amorphous SiO$_2$ with 4.1×10¹⁴ OH/cm², reaction O-H* + PCl3 → O-PCl2* + HCl, lateral cell area 1.45 nm², under 10 Pa of gas by transition-state theory on rev-vdW-DF2//r²SCAN+rVV10 (remark: this method missed its lab check on sticking probabilities; one patch of a glass that a learned potential made; the slab has a lower form) => log10 of the net rate per site in s⁻¹ at 150 °C, for this reaction in the absence of competing ones -9.2, log10 of the net rate per site in s⁻¹ at 250 °C, for this reaction in the absence of competing ones -7.4, log10 of the net rate per site in s⁻¹ at 350 °C, for this reaction in the absence of competing ones -6.1, log10 of the net rate per site in s⁻¹ at 450 °C, for this reaction in the absence of competing ones -5.2
non-crystalline Si$_3$N$_4$ with 4.3 surface NH$_2$ and 4.3 surface NH per square nanometer, reaction [C5H7O2]* + Ru(dmpd)2 → dmpd* + [C5H7O2]Ru(dmpd) (Ru(dmpd)2 = bis(2,4-dimethylpentadienyl)ruthenium) at a full inhibitor layer of acetylacetone (enol) (bound by Hacac + NH2* → C5H7O2* + NH3; 3.4 per nm²), lateral cell area 1.16 nm², under 10 Pa of gas by transition-state theory on r²SCAN+rVV10 (remark: not checked against measurements; from a constrained structure, not a true saddle; its edge-sharing tetrahedra may be unusually reactive; one patch of a glass that a learned potential made; the final products' energy is unknown; the slab has a lower form; with estimated vibrations) => log10 of the net rate per site in s⁻¹ at 150 °C, for this reaction in the absence of competing ones -87.6, log10 of the net rate per site in s⁻¹ at 250 °C, for this reaction in the absence of competing ones -71.3, log10 of the net rate per site in s⁻¹ at 350 °C, for this reaction in the absence of competing ones -60.2
amorphous HfO$_2$ with 6.7×10¹⁴ OH/cm², reaction O-H* + HfCp(NMe2)3 → O-Hf(C5H5)(NMe2)2* + HNMe2 (HfCp(NMe2)3 = (cyclopentadienyl)tris(dimethylamido)hafnium) at a full inhibitor layer of ethanethiol (bound by EtSH + OH* → C2H5S* + H2O; 3.3 per nm²), lateral cell area 1.19 nm², under 10 Pa of gas by transition-state theory on HSE06-D3(BJ)//r²SCAN+rVV10 (remark: not checked against measurements; a surface atom is drawn up, over an unknown barrier; an unconfirmed saddle; one patch of a glass that a learned potential made; with estimated vibrations) => log10 of the net rate per site in s⁻¹ at 150 °C, for this reaction in the absence of competing ones -1.9, log10 of the net rate per site in s⁻¹ at 250 °C, for this reaction in the absence of competing ones -2.4, log10 of the net rate per site in s⁻¹ at 350 °C, for this reaction in the absence of competing ones -2.7
bare W(110) surface, reaction MoOCl4 → MoOCl3* + Cl* at a full inhibitor layer of butanal (bound by butanal → C4H7O* + ½ H2; 4.0 per nm²), lateral cell area 1.48 nm², under 10 Pa of gas by transition-state theory on r²SCAN+rVV10 (remark: not checked against measurements; a product has no bond to the surface, and might desorb; from a constrained structure, not a true saddle; the adsorbed precursor is ionized, so this holds only at about one per cell; the inhibitors move aside, over an unknown barrier; the product can fall back, so it assumes a further step that takes 1 s; the top may be a constrained point on the way into the layer; with estimated vibrations) => log10 of the net rate per site in s⁻¹ at 250 °C, for this reaction in the absence of competing ones 2.9, log10 of the net rate per site in s⁻¹ at 400 °C, for this reaction in the absence of competing ones -0.8, log10 of the net rate per site in s⁻¹ at 550 °C, for this reaction in the absence of competing ones -3.2
hydroxylated ($\bar{1}$11) surface of monoclinic ZrO$_2$, with 4.5 bridging OH groups per nm², reaction hexyne → C6H10* (in which its C bonds to the surface's O; hexyne = 3-hexyne), lateral cell area 1.33 nm², under 10 Pa of gas by transition-state theory on ωB97M-V//r²SCAN+rVV10 (remark: r2SCAN+rVV10 missed its lab check on sticking probabilities; the product can fall back, so it assumes a further step that takes 1 s; with estimated vibrations) => log10 of the net rate per site in s⁻¹ at 150 °C, for this reaction in the absence of competing ones -11.2, log10 of the net rate per site in s⁻¹ at 250 °C, for this reaction in the absence of competing ones -11.9, log10 of the net rate per site in s⁻¹ at 350 °C, for this reaction in the absence of competing ones -12.4, log10 of the net rate per site in s⁻¹ at 450 °C, for this reaction in the absence of competing ones -12.8
bare Ru(0001) surface, reaction [CHO2]* + HfCl4 → Cl* + [CHO2]HfCl3* at a full inhibitor layer of HCOOH (bound by HCOOH → CHO2* + ½ H2; 7.6 per nm²), lateral cell area 1.57 nm², under 10 Pa of gas by transition-state theory on r²SCAN+rVV10 (remark: not checked against measurements; from a constrained structure, not a true saddle; the product can fall back, so it assumes a further step that takes 1 s; the top may be a constrained point on the way into the layer; with estimated vibrations) => log10 of the net rate per site in s⁻¹ at 150 °C, for this reaction in the absence of competing ones 0.3, log10 of the net rate per site in s⁻¹ at 250 °C, for this reaction in the absence of competing ones -2.2, log10 of the net rate per site in s⁻¹ at 350 °C, for this reaction in the absence of competing ones -3.9
amorphous Al$_2$O$_3$ with 7.2×10¹⁴ OH/cm², reaction O-H* + BCl3 → O-BCl2* + HCl, lateral cell area 1.11 nm², under 10 Pa of gas by transition-state theory on r²SCAN+rVV10 (remark: this method missed its lab check on sticking probabilities; a lower path may exist; includes a surface proton's move; one patch of a glass that a learned potential made; other bonds change too; the saddle may be that of another motion; the slab has a lower form; with estimated vibrations) => log10 of the net rate per site in s⁻¹ at 150 °C, for this reaction in the absence of competing ones 4.4, log10 of the net rate per site in s⁻¹ at 250 °C, for this reaction in the absence of competing ones 4.3, log10 of the net rate per site in s⁻¹ at 350 °C, for this reaction in the absence of competing ones 4.3, log10 of the net rate per site in s⁻¹ at 450 °C, for this reaction in the absence of competing ones 4.3